formula; space group; case; method; remark; result
AlPt2TiSr; I-4m2, tetragonal; -; LDA; -; DOS near EF (about ±0.4 eV) 0.931 states/eV per atom
AgMnSe2; P-3m1; (10-10) surface, 9.8 Å film; r2SCAN; -; γ_surf 0.4 J/m²
Bi3La7N2; I4/mmm, tetragonal; neutral La vacancy defect (site 3 of 3), 24-atom cell, from the pure elements; r2SCAN; -; defect formation enthalpy ΔHf 1.3 eV
Ti3Sb; I4/mcm; (101) surface, 9.3 Å film; PET-OMAD-S (machine-learned potential); -; γ_surf 1.5 J/m²
As8Te3; C2/m, monoclinic; -; HSE03; doubtful: the average over energy may be far from the value at the Fermi level itself, and can even change the other way; DOS near EF (about ±0.4 eV) 0.153 states/eV per atom
Zn4WHf; F-43m, cubic; neutral antisite Zn on the W sublattice, 24-atom cell, from the pure elements; PET-MAD-S 1.6 (machine-learned potential); -; defect formation enthalpy ΔHf -0.7 eV
InAsS3; -; P substituting for As in a sheet, 1 in 4; HSE06; -; ΔE_sub 0.2 eV
PtSe4; P21/c, monoclinic; -; HSE06+D3(BJ); doubtful: it includes the strain energy of another functional's geometry; ΔEf -0.2 eV per atom